Simulation summary

gas-phase reaction TeMe(OMe) → TeMe + OMe / ωB97M-V//PBE0-D3(BJ) (remark: not checked against measurements; spin-orbit coupling is treated only roughly) / BDE_298 201.3 kJ mol⁻¹ / reaction free energy at 298 K and 1 bar 158 kJ mol⁻¹ / reaction free energy at 500 K and 1 bar 127 kJ mol⁻¹ / reaction free energy at 700 K and 1 bar 96 kJ mol⁻¹
gas-phase reaction AsH2(SiMe3) → AsH2 + SiMe3 / ωB97M(2)//PBE0-D3(BJ) / BDE_298 294.4 kJ mol⁻¹
the gas-phase reaction Zn(SMe)2 → Zn(SMe) + SMe / CCSD(T)//PBE0-D3(BJ) (remark: not checked against measurements) / BDE_298 327.6 kJ mol⁻¹
the gas-phase reaction Si(OMe)3(Me-amd) → Si(OMe)2(Me-amd) + OMe, Me-amd: N,N'-dimethylacetamidinato / PBE0-D3(BJ) (remark: not checked against measurements) / BDE_298 427.2 kJ mol⁻¹ / reaction entropy at 298 K and 1 bar 181 J/(mol K)
gas-phase reaction PbEt → Pb + Et / r2SCAN-D4//PBE0-D3(BJ) (remark: spin-orbit coupling is treated only roughly) / BDE_298 106.2 kJ mol⁻¹
gas-phase reaction InBr3(C2H4) → InBr3 + C2H4 / ωB97M(2)//PBE0-D3(BJ) (remark: this method missed its lab check) / BDE_298 48.5 kJ mol⁻¹
gas-phase reaction SeCl(OSiMe3) → SeCl + OSiMe3 / r2SCAN-D4//PBE0-D3(BJ) (remark: not checked against measurements) / BDE_298 263.1 kJ mol⁻¹
gas-phase reaction Hf(NMe2)3(OEt) → Hf(NMe2)2(OEt) + NMe2 / CCSD(T)//PBE0-D3(BJ) (remark: not checked against measurements) / BDE_298 393.0 kJ mol⁻¹
gas-phase reaction Co(SiCl3)(CO)4 → Co(SiCl3)(CO)3 + CO / CCSD(T)//PBE0-D3(BJ) (remark: a ground state's spin is unsure; a large T1 diagnostic) / BDE_298 149.4 kJ mol⁻¹
the gas-phase reaction WO(OtBu)4 → WO(OtBu)3 + OtBu / PBE0-D3(BJ) (remark: not checked against measurements) / BDE_298 337.1 kJ mol⁻¹ / reaction entropy at 298 K and 1 bar 232 J/(mol K)
gas-phase reaction B(NMe2)2(OiPr) → B(NMe2)(OiPr) + NMe2 / CCSD(T)//PBE0-D3(BJ) (remark: not checked against measurements) / BDE_298 453.7 kJ mol⁻¹
gas-phase reaction Co(Me-amd)2 → Co(Me-amd) + Me-amd, Me-amd: N,N'-dimethylacetamidinato / r2SCAN-D4//PBE0-D3(BJ) (remark: not checked against measurements; a ground state's spin is unsure) / BDE_298 382.7 kJ mol⁻¹
gas-phase reaction Mo(OMe)5 → Mo(OMe)4 + OMe / r2SCAN-D4//PBE0-D3(BJ) (remark: not checked against measurements; a ground state's spin is unsure) / BDE_298 314.4 kJ mol⁻¹
gas-phase reaction HfI(OMe)3 → Hf(OMe)3 + I / PBE0-D3(BJ) (remark: not checked against measurements) / BDE_298 368.8 kJ mol⁻¹ / reaction entropy at 298 K and 1 bar 171 J/(mol K)
gas-phase reaction Hf(OMe)3(SMe) → Hf(OMe)3 + SMe / ωB97M-V//PBE0-D3(BJ) (remark: not checked against measurements) / BDE_298 369.1 kJ mol⁻¹ / reaction free energy at 298 K and 1 bar 313 kJ mol⁻¹ / reaction free energy at 500 K and 1 bar 272 kJ mol⁻¹ / reaction free energy at 700 K and 1 bar 230 kJ mol⁻¹
gas-phase reaction Te(SiMe3)Cl → TeCl + SiMe3 / CCSD(T)//PBE0-D3(BJ) (remark: spin-orbit coupling is treated only roughly) / BDE_298 278.8 kJ mol⁻¹
the gas-phase reaction TaO(OEt)3 → TaO(OEt)2 + OEt / PBE0-D3(BJ) (remark: not checked against measurements) / BDE_298 458.0 kJ mol⁻¹ / reaction entropy at 298 K and 1 bar 190 J/(mol K)
the gas-phase reaction GaCl2(NCO) → GaCl2 + NCO / PBE0-D3(BJ) (remark: not checked against measurements) / BDE_298 391.7 kJ mol⁻¹ / reaction entropy at 298 K and 1 bar 161 J/(mol K)
the gas-phase reaction TiCl3(NCO) → TiCl3 + NCO / ωB97M-V//PBE0-D3(BJ) (remark: not checked against measurements; unsure, as CCSD(T) disagrees) / BDE_298 361.8 kJ mol⁻¹ / reaction free energy at 298 K and 1 bar 312 kJ mol⁻¹ / reaction free energy at 500 K and 1 bar 277 kJ mol⁻¹ / reaction free energy at 700 K and 1 bar 243 kJ mol⁻¹
gas-phase reaction Ti(OMe)3(SMe) → Ti(OMe)3 + SMe / PBE0-D3(BJ) (remark: not checked against measurements) / BDE_298 274.9 kJ mol⁻¹ / reaction entropy at 298 K and 1 bar 193 J/(mol K)
gas-phase reaction BH3(NHMe2) → BH3 + HNMe2 / CCSD(T)//PBE0-D3(BJ) / BDE_298 151.8 kJ mol⁻¹
gas-phase reaction SiI2 → SiI + I / ωB97M-V//PBE0-D3(BJ) / BDE_298 265.2 kJ mol⁻¹ / reaction free energy at 298 K and 1 bar 231 kJ mol⁻¹ / reaction free energy at 500 K and 1 bar 207 kJ mol⁻¹ / reaction free energy at 700 K and 1 bar 183 kJ mol⁻¹
gas-phase reaction MoO(OEt)4 → MoO(OEt)3 + OEt / CCSD(T)//PBE0-D3(BJ) (remark: not checked against measurements) / BDE_298 285.8 kJ mol⁻¹
gas-phase reaction Ca(mmp)2 → Ca(mmp) + mmp, mmp: 1-methoxy-2-methyl-2-propoxo / r2SCAN-D4//PBE0-D3(BJ) (remark: not checked against measurements) / BDE_298 429.7 kJ mol⁻¹
the gas-phase reaction SF3 → SF2 + F / CCSD(T)//PBE0-D3(BJ) (remark: not checked against measurements) / BDE_298 225.5 kJ mol⁻¹
gas-phase reaction MnCp(CO)2(NMe3) → MnCp(CO)2 + NMe3 / ωB97M(2)//PBE0-D3(BJ) (remark: this method missed its lab check; far from the other functionals; a ground state's spin is unsure) / BDE_298 207.3 kJ mol⁻¹
gas-phase reaction AlMe2(NHEt) → AlMe2 + NHEt / PBE0-D3(BJ) (remark: not checked against measurements) / BDE_298 403.8 kJ mol⁻¹ / reaction entropy at 298 K and 1 bar 170 J/(mol K)
the gas-phase reaction TeBr2 → TeBr + Br / CCSD(T)//PBE0-D3(BJ) (remark: spin-orbit coupling is treated only roughly) / BDE_298 195.4 kJ mol⁻¹
the gas-phase reaction Cu(hfac)2(PH3) → Cu(hfac)2 + PH3, hfac: hexafluoroacetylacetonato / r2SCAN-D4//PBE0-D3(BJ) (remark: this method missed its lab check) / BDE_298 27.0 kJ mol⁻¹
gas-phase reaction Co(C2Me2)(CO)2(NO) → Co(CO)2(NO) + butyne, C2Me2: 2-butyne, butyne: 2-butyne / r2SCAN-D4//PBE0-D3(BJ) (remark: this method missed its lab check; the functionals disagree widely; the program warned about an electronic state) / BDE_298 126.2 kJ mol⁻¹
gas-phase reaction Ni(CO)3(PEt3) → Ni(CO)3 + PEt3 / ωB97M(2)//PBE0-D3(BJ) (remark: this method missed its lab check) / BDE_298 194.5 kJ mol⁻¹
the gas-phase reaction PMe2(OMe) → PMe2 + OMe / ωB97M-V//PBE0-D3(BJ) (remark: not checked against measurements) / BDE_298 352.3 kJ mol⁻¹ / reaction free energy at 298 K and 1 bar 303 kJ mol⁻¹ / reaction free energy at 500 K and 1 bar 269 kJ mol⁻¹ / reaction free energy at 700 K and 1 bar 234 kJ mol⁻¹